DFT results

Within DFT (r2SCAN), trigonal platinum mercury silicide (Pt15HgSi24) (P3m1, trigonal) is found to have a total magnetic moment per atom of 0.00 μ_B/atom.
Within DFT (r2SCAN), tetragonal silver mercury gallium telluride (AgHg2GaTe4) (I-42m, tetragonal) is found to have a total magnetic moment per atom of 0.00 μ_B/atom.
AgHf7O16 (P1) was studied in DFT (r2SCAN) (remark: the magnetic order is undecided), where its total magnetic moment per atom equals 0.04 μ_B/atom.
Within DFT (r2SCAN), hexagonal calcium gold germanide (CaAu6Ge2) (P6/mmm, hexagonal) is found to have a total magnetic moment per atom of 0.00 μ_B/atom.
triclinic copper silicide (Cu13Si2) (P-1, triclinic) was studied in DFT (r2SCAN), where its total magnetic moment per atom equals 0.00 μ_B/atom.
Within r²SCANh, Ba4VN4 (P-1) is found to have a total magnetic moment per atom of 0.00 μ_B/atom.
Within DFT (r2SCAN), rhombohedral titanium tantalum sulfide (TiTa4S10) (R3m, rhombohedral) (remark: the magnetic order is undecided) is found to have a total magnetic moment per atom of 0.18 μ_B/atom.
Within r²SCAN+rVV10, GdCoAl5 (P4/mmm) is found to have a total magnetic moment per atom of 0.00 μ_B/atom.